Calculated properties

Ti4AlN3 in P63/mmc, +1.6% biaxial strain in the (0001) plane
functional: GGA-PBEsol
out-of-plane strain ε_⊥ for the (0001) orientation: -0.863 %

ScLuO3 in P3m1, +1.2% (0001) biaxial strain
functional: GGA-PBE
out-of-plane strain ε_⊥ for the (0001) orientation: -1.373 %

14H-silicon carbide, +1% (0001) biaxial strain
functional: GGA-PBE
out-of-plane strain ε_⊥ for the (0001) orientation: -0.198 %

InGa2As2Sb in P3m1, +4.5% (0001) biaxial strain
functional: GGA-PBEsol
out-of-plane strain ε_⊥ for the (0001) orientation: -2.369 %

α-silicon nitride, +2% (0001) biaxial strain
functional: GGA-PBE
out-of-plane strain ε_⊥ for the (0001) orientation: -1.024 %

Pb4Sn3Se7 in R-3m, -2% (0001) biaxial strain
functional: DFT-LDA
out-of-plane strain ε_⊥ for the (0001) orientation: 2.338 %

InGaN2 in P3m1, +2% biaxial strain in the (0001) plane
functional: GGA-PBEsol
out-of-plane strain ε_⊥ for the (0001) orientation: -1.200 %

ordered Sn0.375Si0.125Ge0.5 in P3m1, +0.5% (0001) biaxial strain
functional: GGA-PBE
out-of-plane strain ε_⊥ for the (0001) orientation: -0.190 %

1T-hafnium disulphide in P-3m1, +1.6% (0001) biaxial strain
functional: PBE+D3(BJ)
out-of-plane strain ε_⊥ for the (0001) orientation: -0.638 %

RhCo3Pt in R3m, +0.8% (0001) biaxial strain
functional: GGA-PBEsol
out-of-plane strain ε_⊥ for the (0001) orientation: -0.482 %

ordered Mg0.25Zn0.75O in P3m1, +1% (0001) biaxial strain
functional: GGA-PBEsol
out-of-plane strain ε_⊥ for the (0001) orientation: -1.079 %

Ti4MoN5 in R-3m, -2% (0001) biaxial strain
functional: GGA-PBE
out-of-plane strain ε_⊥ for the (0001) orientation: 1.667 %

bismuth telluride chloride (BiTeCl) in P6_3mc, +4.5% (0001) biaxial strain
functional: PBE+D3(BJ)
out-of-plane strain ε_⊥ for the (0001) orientation: -6.030 %

ordered ZnS0.5Se0.5 in P3m1, +1.5% (0001) biaxial strain
functional: r2SCAN meta-GGA
out-of-plane strain ε_⊥ for the (0001) orientation: -0.830 %

Ti3Al3C5 in P6_3/mmc, +2% (0001) biaxial strain
functional: r2SCAN meta-GGA
out-of-plane strain ε_⊥ for the (0001) orientation: -0.982 %

hexagonal perovskite rubidium nickel chloride, -1% (0001) biaxial strain
functional: GGA-PBEsol
out-of-plane strain ε_⊥ for the (0001) orientation: 0.340 %

BaSr2P2O8 in R-3m, +3% biaxial strain in the (0001) plane
functional: GGA-PBE
out-of-plane strain ε_⊥ for the (0001) orientation: -1.744 %

PdCoSe2 in R-3m, -2.4% (0001) biaxial strain
functional: GGA-PBE
out-of-plane strain ε_⊥ for the (0001) orientation: 1.346 %

HfSSe in P3m1, +1% (0001) biaxial strain
functional: PBE+D3(BJ)
out-of-plane strain ε_⊥ for the (0001) orientation: -0.404 %

Sr3VMnO8 in R3m, +2% (0001) biaxial strain
functional: GGA-PBEsol
out-of-plane strain ε_⊥ for the (0001) orientation: -1.281 %

InCu3O2 in R-3m, +2.4% (0001) biaxial strain
functional: GGA-PBEsol
out-of-plane strain ε_⊥ for the (0001) orientation: -3.097 %

WHfS2Te2 in P-6m2, -2% (0001) biaxial strain
functional: rev-vdW-DF2
out-of-plane strain ε_⊥ for the (0001) orientation: 1.326 %

Hf2ZrSe3Te3 in P3m1, -0.5% biaxial strain in the (0001) plane
functional: PBE+D3(BJ)
out-of-plane strain ε_⊥ for the (0001) orientation: 0.197 %

Ge2SbAlTe5 in P3m1, -2% (0001) biaxial strain
functional: rev-vdW-DF2
out-of-plane strain ε_⊥ for the (0001) orientation: 1.907 %

In3AlGa2P3As3 in P31m, +1% biaxial strain in the (0001) plane
functional: GGA-PBE
out-of-plane strain ε_⊥ for the (0001) orientation: -0.446 %

ordered CdSe0.5Te0.5 in R3m, -2% (0001) biaxial strain
functional: GGA-PBE
out-of-plane strain ε_⊥ for the (0001) orientation: 1.605 %

TaCrMoC3 in P3m1, +1% (0001) biaxial strain
functional: GGA-PBE
out-of-plane strain ε_⊥ for the (0001) orientation: -0.889 %

Ta2Mo4CN5 in P3m1, -2% (0001) biaxial strain
functional: GGA-PBE
out-of-plane strain ε_⊥ for the (0001) orientation: 1.064 %

In2NAs in P3m1, -1.5% (0001) biaxial strain
functional: GGA-PBE
out-of-plane strain ε_⊥ for the (0001) orientation: 1.093 %

TaWSSe3 in P3m1, +0.75% (0001) biaxial strain
functional: PBE+D3(BJ)
out-of-plane strain ε_⊥ for the (0001) orientation: -0.196 %

Mo2S2SeTe in P3m1, +1% (0001) biaxial strain
functional: rVV10
out-of-plane strain ε_⊥ for the (0001) orientation: -0.481 %

BaZrNi10 in P6/mmm, +1% (0001) biaxial strain
functional: GGA-PBE
out-of-plane strain ε_⊥ for the (0001) orientation: -0.648 %